Calculated properties

1. Zr4C3N (Pm-3m, no. 221), neutral V_{Zr} defect (next to 4 C and 2 N), 32-atom cell: DFT (PBE) DOS near EF (about ±0.4 eV) 0.199 states/eV per atom
2. SrSi6 (Cmcm, no. 63): DFT (LDA) DOS near EF (about ±0.4 eV) 0.266 states/eV per atom
3. AuCuIn2 (P-3m1, no. 164): revPBE+D3(BJ) DOS near EF (about ±0.4 eV) 0.409 states/eV per atom
4. TiN (I4/mmm, no. 139), C_{N} defect, under -0.75% of biaxial strain in the (001) plane, 25% C: LAK DOS near EF (about ±0.4 eV) 0.304 states/eV per atom
5. HfTiSe2Te2 (P3m1), Ga substituting for Ti, 1 in 4: PBE+D3(BJ) DOS near EF (about ±0.4 eV) 0.322 states/eV per atom
6. RuPt4 (I4/mmm): DFT (PBEsol) DOS near EF (about ±0.4 eV) 1.291 states/eV per atom
7. TaWMoSi6 (Cm, no. 8): DFT (PBEsol) DOS near EF (about ±0.4 eV) 0.228 states/eV per atom
8. TaSe2 (P6_3/mmc, no. 194), S_{Se} defect, 1 in 16: optB88-vdW (remark: doubtful) DOS near EF (about ±0.4 eV) 0.646 states/eV per atom
9. Ga5P2Bi3 (Imm2), Si substituting for Ga (next to 4 Bi), 10% Si: DFT (PBE) DOS near EF (about ±0.4 eV) 0.174 states/eV per atom
10. TiMoS2Se2 (P3m1, no. 156), neutral Mo_{i} defect, 24-atom cell: DFT (r2SCAN) DOS near EF (about ±0.4 eV) 0.365 states/eV per atom
11. IrPdGe (P4/nmm), Ni substituting for Pd, 1 in 8: DFT (PBEsol) DOS near EF (about ±0.4 eV) 0.705 states/eV per atom
12. Pt2Pd2GeSi3 (Pm, no. 6): DFT (r2SCAN) DOS near EF (about ±0.4 eV) 0.256 states/eV per atom
13. CoAuCuIn (F-43m, no. 216): DFT (PBE) DOS near EF (about ±0.4 eV) 0.792 states/eV per atom
14. A15 Cr3Ir: MS2 (remark: doubtful) DOS near EF (about ±0.4 eV) 1.274 states/eV per atom
15. IrPtNi2Si4 (Pm), neutral Ni-on-Pt antisite, 32-atom cell: DFT (r2SCAN) DOS near EF (about ±0.4 eV) 0.249 states/eV per atom
16. crednerite (CuMnO2), Cd_{Mn} defect, 1 in 9: DFT (PBEsol) (remark: not the ground state) DOS near EF (about ±0.4 eV) 0.290 states/eV per atom, spin polarisation near the Fermi level 58.71 %, net spin magnetization integrated over the cell 31 μ_B, maximum atom-resolved spin moment 3.232 μ_B
17. Pt3PdGe2Si2 (Pm): rev-vdW-DF2 DOS near EF (about ±0.4 eV) 0.269 states/eV per atom
18. TaNbC2 (Pmm2), P substituting for C (next to 2 Nb and 4 Ta), 1 in 16: DFT (PBEsol) DOS near EF (about ±0.4 eV) 0.692 states/eV per atom
19. SnGe2 (P3m1, no. 156), In_{Ge} defect (next to 4 Ge), 1 in 16: DFT (LDA) DOS near EF (about ±0.4 eV) 0.138 states/eV per atom
20. TiNbAlC (P-6m2, no. 187), under +0.5% of biaxial strain in the (0001) plane: DFT (r2SCAN) DOS near EF (about ±0.4 eV) 0.326 states/eV per atom
21. Cu3Se2 (P-421m): revPBE (remark: doubtful: the average over energy may be far from the value at the Fermi level itself, and can even change the other way) DOS near EF (about ±0.4 eV) 0.557 states/eV per atom
22. Be3Ti (R-3m, no. 166): DFT (r2SCAN) DOS near EF (about ±0.4 eV) 0.335 states/eV per atom, spin polarisation near the Fermi level 0.90 %, maximum atom-resolved spin moment 0.753 μ_B
23. TiTaCN (R3m), O substituting for N, 1 in 7: DFT (PBEsol) DOS near EF (about ±0.4 eV) 0.338 states/eV per atom
24. Si2CGe (R3m, no. 160), P_{Ge} defect, 1 in 7: DFT (PBEsol) DOS near EF (about ±0.4 eV) 0.214 states/eV per atom